Computed values

Formula, Symmetry, System, Method, Remark, E_surf [J/m2]
hafnium niobium molybdenum carbide Hf2NbMoC4, "R3m, rhombohedral", "(11-20)-oriented surface, film thickness 8.0 Å", r2SCAN+D3(BJ)+SOC, doubtful: it includes the strain energy of another functional's geometry, 3.6
intermetallic Hf2Ni4ZnIn, "P-3m1, trigonal", "(10-10)-oriented surface, film thickness 10.8 Å", GGA-PBEsol, -, 2.4
GeRuSi, "P4/nmm, tetragonal", "(001)-oriented surface, film thickness 10.7 Å", BLYP, -, 0.6
scandium carbide Sc3C, "R-3m, rhombohedral", "(11-20)-oriented surface, film thickness 9.8 Å", optB88-vdW, doubtful: it includes the strain energy of another functional's geometry, 1.6
intermetallic Ni5Ga6, "Immm, orthorhombic", "(001)-oriented surface, film thickness 5.9 Å", vdW-DF-C09, doubtful: it includes the strain energy of another functional's geometry, 1.6
intermetallic RhCu4Zn5, "P4/mmm, tetragonal", "(110)-oriented surface, film thickness 4.2 Å", BEEF-vdW, doubtful: it includes the strain energy of another functional's geometry, 1.1
Ti6Ta2Mo, P-3, "(11-20) surface, 15.7 Å film", SevenNet-l3i5 (machine-learned potential), doubtful, 1.6
AuCsSSe2, "C2/c, monoclinic", "(001)-oriented surface, film thickness 7.0 Å", DFT-LDA, doubtful: it includes the strain energy of another functional's geometry, 0.2
intermetallic Ag2Al, "P4/nmm, tetragonal", "(100)-oriented surface, film thickness 8.6 Å", PET-OMat-S (machine-learned potential), -, 0.9
intermetallic Ag2Cu3, "P4/mmm, tetragonal", "(100)-oriented surface, film thickness 9.7 Å", DFT-LDA, doubtful: it includes the strain energy of another functional's geometry, 1.6
pyrite-type GeN2, -, "(110)-oriented surface, film thickness 6.6 Å", PET-OMat-S (machine-learned potential), -, 2.0
barium iron hydride BaFe2H6, "P6/mmm, hexagonal", "(10-11)-oriented surface, film thickness 12.3 Å", HSE, doubtful: it includes the strain energy of another functional's geometry, 0.5
yttrium manganese aluminum silicide Y3MnAl3Si2, "P-62m, hexagonal", "(10-10)-oriented surface, film thickness 5.9 Å", r²SCAN, not the ground state; doubtful: it includes the strain energy of another functional's geometry, 1.4
Ta5Mo, Cmmm, "(010) surface, 13.8 Å film", r2SCAN+rVV10+SOC, -, 3.0
intermetallic Pt2Cu, "I4/mmm, tetragonal", "(001)-oriented surface, film thickness 22.3 Å", SCAN+rVV10, doubtful: it includes the strain energy of another functional's geometry, 2.4
SrScAgTe3, P21/m, "(001) surface, 9.5 Å film", HSE, -, 0.3
GeNi3Si, "P-6m2, hexagonal", "(11-20)-oriented surface, film thickness 7.6 Å", r²SCAN, -, 1.7
intermetallic TaRh2, "Cmcm, orthorhombic", "(001)-oriented surface, film thickness 3.9 Å", GGA-PBEsol, -, 2.8
powellite (calcium molybdenum oxide), -, "(101)-oriented surface, film thickness 14.2 Å", r²SCAN, -, 0.7
lanthanum iron silicide LaFeSi2, "Cmcm, orthorhombic", "(001)-oriented surface, film thickness 8.0 Å", r²SCAN, doubtful: it includes the strain energy of another functional's geometry, 1.3
intermetallic Ti2Cu3Al, "Cmmm, orthorhombic", "(010)-oriented surface, film thickness 12.7 Å", r²SCAN, -, 2.0
scandium copper selenide Sc2CuSe, "Cmcm, orthorhombic", "(110)-oriented surface, film thickness 10.8 Å", HSE, doubtful: it includes the strain energy of another functional's geometry, 1.3
intermetallic YCoAl2, "Cmcm, orthorhombic", "(001)-oriented surface, film thickness 3.5 Å", r2SCAN+rVV10+SOC, doubtful: it includes the strain energy of another functional's geometry, 1.9
BPSi2, "I-42d, tetragonal", "(110)-oriented surface, film thickness 12.3 Å", r2SCAN+D4, -, 2.1
AcHO2, "P21, monoclinic", "(100)-oriented surface, film thickness 8.5 Å", optB86b-vdW, doubtful: it includes the strain energy of another functional's geometry, 0.7
Pb3SSeTe, "P21/m, monoclinic", "(010)-oriented surface, film thickness 8.7 Å", HSE, -, 0.2
Sc3Pd2, P4/mmm, "(110) surface, 9.2 Å film", SevenNet-0 (machine-learned potential), -, 0.9
scandium platinum aluminum silicide Sc2Pt4AlSi, "Amm2, orthorhombic", "(010)-oriented surface, film thickness 8.8 Å", optB88-vdW, doubtful: it includes the strain energy of another functional's geometry, 1.9
N2STe2Y4, "C2/m, monoclinic", "(110)-oriented surface, film thickness 11.1 Å", vdW-DF-cx, doubtful: it includes the strain energy of another functional's geometry, 1.0
intermetallic PdAuAg4, "C2/m, monoclinic", "(100)-oriented surface, film thickness 8.5 Å", HSE, doubtful: it includes the strain energy of another functional's geometry, 0.9
AsInSeZn, "R3m, rhombohedral", "(11-20)-oriented surface, film thickness 12.5 Å", GGA-PBEsol, -, 0.4
intermetallic Au2Sn3, "R-3c, rhombohedral", "(10-11)-oriented surface, film thickness 8.8 Å", HSEsol+SOC, doubtful: it includes the strain energy of another functional's geometry, 0.6